First-principles data

BaSrZr2O6 (space group Cmmm) was studied in r2SCAN meta-GGA, where its avg. Bader vol. (Ba) equals 22.1 Å3, its avg. Bader vol. (Sr) equals 17.4 Å3, its avg. Bader vol. (Zr) equals 9.8 Å3 and its avg. Bader vol. (O) equals 14.3 Å3.
Ag3Te2 (space group Ibam) was studied in r2SCAN meta-GGA, where its hyperbolic spectral bandwidth Δ(ħω) equals 0.62 eV and its average imaginary part of the interband relative permittivity (800–2500 nm) equals 13.
Within r2SCAN meta-GGA, the Lu-Mn-Al compound LuMn$_4$Al$_8$ (space group #139) is found to have a DOS at the Fermi level of 0.27 per eV per atom.
Fe3InSn2 (space group P6/mmm) was studied in r2SCAN meta-GGA, where its elastic tensor component C$_{11}$ equals 191 GPa, its elastic tensor component C$_{12}$ equals 69.5 GPa, its elastic tensor component C$_{13}$ equals 37.0 GPa, its elastic tensor component C$_{33}$ equals 215 GPa and its elastic tensor component C$_{44}$ equals 46.9 GPa.
Within r2SCAN+rVV10, SrAgTeBr (space group R-3m) is found to have an average volume per atom of 31.2 Å³ per atom.
Ag3Au4Al (space group P4/mmm) was studied in r2SCAN meta-GGA, where its ρ × λ (worst axis) equals 13.6 ×10⁻¹⁶ Ω m².
Within r2SCAN+rVV10, C$_{17}$H$_{12}$ClNO$_2$ (space group #2) is found to have a size of the Cl NMR quadrupolar coupling C$_Q$ of 69.1 MHz and a highest Cl NQR frequency of 34.6 MHz.
Eu$_6$UO$_{12}$ (europium uranium oxide) (space group #148) was studied in r2SCAN meta-GGA, where its magnetic moment per atom equals 1.89 μB per atom.